Computed values

| formula | system | functional | remark | high-frequency dielectric constant perpendicular to the c axis | electronic dielectric constant along [0001] |
|---|---|---|---|---|---|
| La-doped wurtzite GaN with La on 16.7% of cation sites | (0001) film at -1% biaxial strain, one quasi-random Ga40La8N48 cell | r²SCAN+rVV10 | this method missed its lab check | 6.15 | 6.32 |
| wurtzite AlN with Ca on 8.33% of the cation sites and Hf on 8.33% of the cation sites | (0001) film at -1% biaxial strain, one quasi-random Al40Ca4Hf4N48 cell | GGA-PBEsol | the same calculation in r2SCAN+rVV10 missed its lab check | 5.00 | 5.28 |
| lithium- and silicon-codoped wurtzite GaN, with 8.33% and 16.7% of cation sites occupied, respectively | stress-free, one quasi-random Ga36Si8Li4N48 cell | LDA | the same calculation in r2SCAN+rVV10 missed its lab check | 5.40 | 5.56 |
| Gd-doped wurtzite AlN with Gd on 8.33% of cation sites | (0001) film at +3% biaxial strain, one quasi-random Al44Gd4N48 cell | r²SCAN+rVV10 | this method missed its lab check | 4.60 | 4.72 |
| wurtzite AlN with Cr on 41.7% of the cation sites | stress-free, one quasi-random Al28Cr20N48 cell | HSE | the same calculation in r2SCAN+rVV10 missed its lab check; an electronic state is unsure | 10.34 | 6.69 |
| wurtzite AlN with Zn on 16.7% of the cation sites and Si on 16.7% of the cation sites | (0001) film at +3% biaxial strain, one quasi-random Al32Zn8Si8N48 cell | LDA | the same calculation in r2SCAN+rVV10 missed its lab check | 4.86 | 5.00 |
| calcium- and titanium-codoped wurtzite AlN, with 8.33% and 8.33% of cation sites occupied, respectively | (0001) film at -1% biaxial strain, one quasi-random Al40Ca4Ti4N48 cell | r²SCAN+rVV10 | this method missed its lab check | 4.70 | 4.99 |
| hexagonal wurtzite AlN | (0001) film at +2% biaxial strain | r²SCAN | the same calculation in r2SCAN+rVV10 missed its lab check | 4.24 | 4.39 |
| wurtzite AlN with Mg on 8.33% of the cation sites and Hf on 8.33% of the cation sites | (0001) film at +3% biaxial strain, one quasi-random Al40Mg4Hf4N48 cell | GGA-PBEsol | the same calculation in r2SCAN+rVV10 missed its lab check | 4.96 | 5.28 |
| magnesium- and titanium-codoped wurtzite AlN, with 16.7% and 16.7% of cation sites occupied, respectively | (0001) film at -1% biaxial strain, one quasi-random Al32Mg8Ti8N48 cell | r²SCAN+rVV10 | this method missed its lab check | 4.94 | 5.24 |
| wurtzite AlN with La on 16.7% of the cation sites | (0001) film at -3% biaxial strain, one quasi-random Al40La8N48 cell | r²SCAN | the same calculation in r2SCAN+rVV10 missed its lab check | 5.10 | 5.31 |
| hexagonal wurtzite ZnO | (0001) film at -3% biaxial strain | LDA | the same calculation in r2SCAN+rVV10 missed its lab check | 5.05 | 5.27 |
| Lu-doped wurtzite Al0.67Sc0.33N with Lu on 2.08% of cation sites | stress-free, one quasi-random Al31Sc16LuN48 cell | GGA-PBEsol | the same calculation in r2SCAN+rVV10 missed its lab check | 5.47 | 5.77 |
| wurtzite Al0.75Sc0.25N with Ti on 12.5% of the cation sites and compensating vacancies on 4.17% of the cation sites | stress-free, one quasi-random Al28Sc12Ti6N48 cell | HSE | the same calculation in r2SCAN+rVV10 missed its lab check | 5.08 | 5.39 |
| lithium- and niobium-codoped wurtzite GaN, with 4.17% and 4.17% of cation sites occupied, respectively | stress-free, one quasi-random Ga44Li2Nb2N48 cell | r²SCAN+rVV10 | this method missed its lab check | 5.58 | 5.78 |
| Gd-doped wurtzite Al0.83Sc0.17N with Gd on 4.17% of cation sites | stress-free, one quasi-random Al38Sc8Gd2N48 cell | GGA-PBEsol | the same calculation in r2SCAN+rVV10 missed its lab check | 5.19 | 5.39 |